DFT results

[r2SCAN+rVV10] LaSr3P3 (110) (space group P213), terminated by P over SrLaP2, from the bulk band edges: ionization potential (IP) = 3.93 eV
[DFT (r2SCAN)] GeSe2O6 (011) (space group P21/c), terminated by O over Se and O, from the bulk band edges: ionization potential (IP) = 7.95 eV
[hybrid DFT (HSE06)] hexagonal barium monoaluminate (10-10) (space group P63), terminated by Ba4O4 over O, from the bulk band edges: ionization potential (IP) = 5.83 eV
[hybrid DFT (HSE06)] magnesium indium oxide (210) (space group P4122), terminated by half a plane of Mg2O4 over MgIn3O4, from the bulk band edges: ionization potential (IP) = 7.35 eV
[DFT (r2SCAN)] orthorhombic Sr2Si (space group Pnma), (101) surface, ending in SrSi over Sr, from the bulk band edges: ionization potential (IP) = 2.91 eV
[DFT (r2SCAN)] Ba2H3I (0001) (space group P-3m1), terminated by half a plane of I over Ba, from the bulk band edges: ionization potential (IP) = 5.30 eV
[r2SCAN+U] VCaSrF6 (10-12) (space group P-31c), terminated by 2 F over F, from the bulk band edges: ionization potential (IP) = 3.87 eV
[r2SCAN+rVV10] C6H15NO8 (101) (space group P21), terminated by H (out of 3 H) over HO, H, O, 2 H (out of 3 H) and N, from the bulk band edges: ionization potential (IP) = 6.99 eV